Simulation summary

formula; symmetry; system; functional; remark; result
amorphous Si3N4 with 4.3 NH2 and 4.3 NH per 100 Å² of surface; -; "reaction N-H* + Ru(tmm)(CO)3 → N-Ru(CO)3(tmm·H)* (Ru(tmm)(CO)3 = tricarbonyl(trimethylenemethane)ruthenium) at a full inhibitor layer of benzotriazole (bound by benzotriazole + NH2* → C6H4N3* + NH3; 3.4 per nm²), less one molecule per cell,, simulation cell cross-section 1.16 nm²"; rev-vdW-DF2//r2SCAN+rVV10; "not checked against measurements; from a constrained structure, not a true saddle; its edge-sharing tetrahedra may be unusually reactive; one patch of a glass that a learned potential made; the slab has a lower form; the true top may be higher"; "transition-state energy (relative to the separated reactants) 0.83 eV; activation barrier (from the adsorbed state) 1.44 eV; shift of the transition-state energy by the inhibitor (inhibited less uninhibited surface, each at its best site) 0.44 eV"
hexagonal Al3Ir; P63/mmc; N_i; r2SCAN; the lattice has imaginary phonons in one or more functionals; "relaxation volume (192-site supercell) 6.7 Å³; distance from the defect atom to the nearest Al atom 1.90 Å; Bader charge of the N defect atom -2.66 e"
substrate-free HfO2 film 5 cation layers thick, cut parallel to the (-111) plane of the monoclinic P21/c crystal; -; 3 NH3 adsorbed on each surface per 44 Å² cell; r2SCAN+rVV10; "not checked against measurements; sensitive to the arrangement of H; the k-mesh can miss a band edge"; "ionisation energy (mean of both faces) 4.43 eV; electron affinity (mean of both faces) 0.72 eV; calculated band gap (counting any surface states) 3.7 eV"
SiI(CH3)3* dissociation to Si(CH3)3* + I* at the (110) surface of molybdenum; -; -; RPBE//rev-vdW-DF2; not checked against measurements; reaction energy (each species adsorbed separately) -1.30 eV
gas-phase ion-pair formation e⁻ + AlCl2(OiPr) → AlCl2⁻ + OiPr⁺ (rearranged) + e⁻; -; -; PBE0-D3(BJ)//ωB97X-D3(BJ); not checked against measurements; thermochemical threshold energy at 0 K 8.06 eV
B-O bond-breaking reaction in wet etching of borosilicate glass (modeled as a B(OH)2-OSi(OH)3 cluster) by aqueous H2PO4⁻; -; associative alternative to the lowest reaction path identified, at 1 M etchant with 3 more explicit waters; LC-ωPBE-D3(BJ)/SMD//B3LYP-D4; this method missed its lab check; Gibbs energy barrier at 25 °C (largest rise from the reactants or any minimum reached first) 41.5 kJ/mol
Mo(CH3NCH2)(N(CH3)2) adsorbed on Si-terminated Mo5Si3(110); -; -; RPBE//rev-vdW-DF2; the same calculation in rev-vdW-DF2 missed its lab check; formation energy (against Mo(s), CH4(g), NH3(g) and H2(g)) 4.95 eV
reduced-density amorphous InGaZnO4 (ρ = 5.53 g cm⁻³); -; "In atom (bonded to 4 O and 1 H; to 6 O without the defect; 1.82 Å from the defect) at an O vacancy holding one H (charge +1; as H on metal; the missing O was bonded to 3 In and 1 Zn; nearest metals In at 1.8 Å, In at 2.5 Å, In at 2.8 Å, In at 2.9 Å and Zn at 3.0 Å)"; r2SCAN; "not checked against measurements; a learned potential made the glass; without the cell's charged background, about 0.2 eV higher per unit of positive charge; with the core hole its sign may differ"; "initial-state In 1s binding-energy shift (relative to its element's mean in the defect-free film) 0.24 eV; initial-state In 1s binding-energy shift (relative to the same atom without the defect) 0.11 eV"